{"formula": "the reaction RhCl(CO)2* + Al* → Rh(CO)2* + AlCl* on Rh(100)", "xc": "harmonic transition-state theory on r2SCAN+rVV10//rev-vdW-DF2", "remark": "the same calculation in rev-vdW-DF2 missed its lab check on barriers", "base-10 logarithm of the per-site forward rate constant in s⁻¹ at 200 °C and unit coverages": 10.4, "base-10 logarithm of the per-site forward rate constant in s⁻¹ at 300 °C and unit coverages": 10.8, "base-10 logarithm of the per-site forward rate constant in s⁻¹ at 400 °C and unit coverages": 11.1, "log10 kb (s⁻¹ per site, unit coverages) at 300 °C": 5.3}
{"formula": "reaction RuO(PhEt)* → Ru(PhEt)* + O* on Ru(10-11)", "case": "PhEt: ethylbenzene", "xc": "harmonic transition-state theory on r2SCAN+rVV10//rev-vdW-DF2", "remark": "the same calculation in rev-vdW-DF2 missed its lab check on barriers; an adsorbate's ring lies on the surface, and has nearly left its metal", "log10 of the forward rate coefficient in s⁻¹ at 200 °C": 7.9, "log10 of the forward rate coefficient in s⁻¹ at 300 °C": 8.9, "log10 of the forward rate coefficient in s⁻¹ at 400 °C": 9.6}
{"formula": "CH3CH(CH3)NC(CH2)NC(CH3)CH3* → CH3CH(CH3)NC(CH2)NC(CH2)CH3* + H* on η2-CuAl(001) (Al/Cu-terminated, axis convention b < c < a)", "xc": "harmonic transition-state theory on rev-vdW-DF2", "remark": "this method missed its lab check on barriers; the barrier may be far too high, as the path may not begin at the reactant's lowest pose", "log10 of the forward rate coefficient in s⁻¹ at 200 °C": 5.9, "log10 of the forward rate coefficient in s⁻¹ at 300 °C": 7.2, "log10 of the forward rate coefficient in s⁻¹ at 400 °C": 8.1, "log10 kb (s⁻¹ per site, unit coverages) at 300 °C": 3.2}
{"formula": "dissociation of adsorbed Ni(CH2CHCH) into adsorbed Ni and adsorbed CH2CHCH on Al/Ni-terminated NiAl(110) precovered with 6.4 Al(CH3)/nm²", "case": "in-plane cell area 0.94 nm²", "xc": "harmonic transition-state theory on RPBE//rev-vdW-DF2", "remark": "the layer rearranges into a higher form than its reference, and a lower one may exist; an adsorbed state may be short-lived", "log10 of the forward rate coefficient in s⁻¹ at 200 °C": 7.8, "log10 of the forward rate coefficient in s⁻¹ at 300 °C": 8.7, "log10 of the forward rate coefficient in s⁻¹ at 400 °C": 9.4, "log10 kb (s⁻¹ per site, unit coverages) at 300 °C": 9.8}
{"formula": "reaction RhCl(CO)2* → Rh(CO)2* + Cl* on Si-terminated MnP-type RhSi(011) (axes b < a < c) precovered with 3.8 N(CH3)2 per nm²", "case": "in-plane cell area 1.58 nm²", "xc": "harmonic transition-state theory on rev-vdW-DF2", "remark": "this method missed its lab check on clean surfaces' barriers; the saddle has no imaginary mode on a rigid slab; may be too fast, as any rise to the separated fragments isn't counted", "log10 of the forward rate coefficient in s⁻¹ at 200 °C": 9.8, "log10 of the forward rate coefficient in s⁻¹ at 300 °C": 10.3, "log10 of the forward rate coefficient in s⁻¹ at 400 °C": 10.8, "log10(sr) at 300 °C, with sr the reactive sticking coefficient without blocking by the layer": 0.0}
{"formula": "decomposition of CH3CCH* into CH2CCH* and H* over Si/Ti-terminated TiSi2(131) in the C54 phase (lattice constants ordered a < b < c)", "xc": "harmonic transition-state theory on r2SCAN+rVV10//rev-vdW-DF2", "remark": "the same calculation in rev-vdW-DF2 missed its lab check on barriers", "log10 of the forward rate coefficient in s⁻¹ at 200 °C": 6.1, "log10 of the forward rate coefficient in s⁻¹ at 300 °C": 7.2, "log10 of the forward rate coefficient in s⁻¹ at 400 °C": 8.0, "log10 kb (s⁻¹ per site, unit coverages) at 300 °C": 7.8, "log10 γ at 300 °C, γ = reaction probability per gas-surface collision": 0.0}
{"formula": "SiH3Cl* → SiH2Cl* + H* on Ni/Si-terminated NiSi(111) with 1.9 Cp/nm² preadsorbed", "case": "in-plane cell area 1.54 nm²", "xc": "harmonic transition-state theory on r2SCAN+rVV10//rev-vdW-DF2", "remark": "the same calculation in rev-vdW-DF2 missed its lab check on clean surfaces' barriers; an adsorbed state may be short-lived; the surface itself rearranges", "log10 of the forward rate coefficient in s⁻¹ at 200 °C": 11.1, "log10 of the forward rate coefficient in s⁻¹ at 300 °C": 11.3, "log10 of the forward rate coefficient in s⁻¹ at 400 °C": 11.5}
{"formula": "reaction Co(iPr-amd)2* → Co(iPr-amd)* + iPr-amd* on Si-terminated CoSi2(111) precovered with 4.0 CH3 per nm²", "case": "1.49 nm² cell, iPr-amd: N,N'-diisopropylacetamidinate", "xc": "harmonic transition-state theory on RPBE//rev-vdW-DF2", "remark": "the surface itself rearranges; the program warned about an electronic state; a lower path may have been missed; DFT didn't follow the whole path; may be too fast, as any rise to the separated fragments isn't counted; may be bound too weakly, as this method favours another spin; the reactant is unbound in this method, so this means little", "log10 of the forward rate coefficient in s⁻¹ at 200 °C": -37.1, "log10 of the forward rate coefficient in s⁻¹ at 300 °C": -29.1, "log10 of the forward rate coefficient in s⁻¹ at 400 °C": -23.6}
{"formula": "surface reaction CHCCHCHC_ads → CHCHC_ads + CHC_ads over Ir(100)", "xc": "harmonic transition-state theory on RPBE//rev-vdW-DF2", "log10 of the forward rate coefficient in s⁻¹ at 200 °C": -2.9, "log10 of the forward rate coefficient in s⁻¹ at 300 °C": 0.0, "log10 of the forward rate coefficient in s⁻¹ at 400 °C": 2.1, "log10 kb (s⁻¹ per site, unit coverages) at 300 °C": 1.8}
{"formula": "splitting of surface-bound SiH2I2 into adsorbed SiH2I and one iodine adatom on the silicon-terminated (112) face of tetragonal MoSi2 precovered with 6.5 bromine atoms per square nanometer", "case": "in-plane cell area 1.24 nm²", "xc": "harmonic transition-state theory on optB88-vdW//rev-vdW-DF2", "remark": "the same calculation in rev-vdW-DF2 missed its lab check on clean surfaces' barriers; the surface itself rearranges; the layer has a lower arrangement that the search missed; the barrier may be too high, as the path starts above the reactants' lowest state; the layer rearranges into a higher form than its reference, and a lower one may exist", "log10 of the forward rate coefficient in s⁻¹ at 200 °C": -11.0, "log10 of the forward rate coefficient in s⁻¹ at 300 °C": -7.0, "log10 of the forward rate coefficient in s⁻¹ at 400 °C": -4.1}
{"formula": "the reaction CH3N(CH)CH2* → CH3N(CH)CH* + H* on Al/Ru-terminated RuAl(110)", "xc": "harmonic transition-state theory on rev-vdW-DF2", "remark": "this method missed its lab check on barriers", "log10 of the forward rate coefficient in s⁻¹ at 200 °C": 11.1, "log10 of the forward rate coefficient in s⁻¹ at 300 °C": 11.4, "log10 of the forward rate coefficient in s⁻¹ at 400 °C": 11.6, "log10 kb (s⁻¹ per site, unit coverages) at 300 °C": 7.0}
{"formula": "H2* → 2 H* on Al/Ir-terminated IrAl(110) with 2.9 N(CH3)2 per nm² preadsorbed", "case": "in-plane cell area 1.02 nm²", "xc": "harmonic transition-state theory on r2SCAN+rVV10//rev-vdW-DF2", "remark": "the same calculation in rev-vdW-DF2 missed its lab check on clean surfaces' barriers; the saddle is mainly another motion than the bond's breaking", "log10 of the forward rate coefficient in s⁻¹ at 200 °C": 10.6, "log10 of the forward rate coefficient in s⁻¹ at 300 °C": 10.8, "log10 of the forward rate coefficient in s⁻¹ at 400 °C": 11.0, "log10 kb (s⁻¹ per site, unit coverages) at 300 °C": -1.9, "log10(sr) at 300 °C, with sr the reactive sticking coefficient without blocking by the layer": -1.1}